Simulation summary

According to r2SCAN, a neutral Mg vacancy in Mg3Y3IrAgCu [P3] (27-atom cell, from the pure elements) has a formation energy of 1.46 eV.
According to r2SCAN+rVV10, a tellurium atom occupying a copper lattice site (TeCu) in rhombohedral β-CCuNS (on 1 of 8 sublattice sites) (remark: doubtful: differences from other cells or methods may come from unequal k-meshes, smearings or other settings) has a largest spin moment on one atom of 0.224 μB.
According to r2SCAN+D3(BJ), a 2D sheet of trigonal Sc$_2$Se$_3$ [P$\bar{3}$m1] (2 ML) has an electron affinity of 4.96 eV.
According to HISS, the (100) surface of AgIn [P21/m] (9.7 Å film) has a calculated band gap of 0.00 eV.
According to HSE06, the (11-20) surface of Na3LaCl6 [R-3] (10.5 Å film) has a mean distance to the nearest neighbour of 2.720 Å, a distance between the film's outermost nuclei of 9.669 Å and a shortest distance between two atoms of 2.641 Å.
At the r2SCAN+SOC level, a neutral nitrogen monovacancy (VN) (site 2 of 3) in trigonal C$_2$N$_3$Nb$_3$Ta$_2$ [P3m1] (periodic cell with 40 atoms) shows a density of states within about 0.4 eV of the Fermi level of 0.411 states/eV per atom.
At the r2SCANh level, orthorhombic SnTe [Pnma] shows a calculated widest gap near the Fermi level of 0.708 eV and a calculated gap between filled and empty levels of 0.708 eV. As measured, SnTe (Fm-3m) has a band gap of 0.18 eV.
At the r2SCAN level, the (100) surface plane of tetragonal NiTe [I4/m] (13.6 Å thin film) shows a density of states within about 0.2 eV of the Fermi level of 0.505 states/eV per atom.
At the LDA level, neutral copper on the nickel site (CuNi) (site 1 of 3) in orthorhombic Al$_6$CoCu$_2$Ni$_3$ [Amm2] (periodic cell with 24 atoms) shows a density of states within about 0.4 eV of the Fermi level of 0.367 states/eV per atom.
According to r2SCAN+rVV10, a 2D sheet of monoclinic MoO$_6$W [Pm] (2 ML) (remark: doubtful) has an electron affinity of 8.13 eV.
At the HSE06 level, the (11-20) surface of RhCu2Al3 [P-3m1] (6.3 Å film) (remark: doubtful: it includes the strain energy of another functional's geometry) shows a surface energy of 1.41 J/m².
According to r2SCAN, a neutral Ga vacancy (site 1 of 3) in Ga3Al2N2P3 [Cm] (30-atom cell, from the pure elements) has a formation energy of 3.81 eV.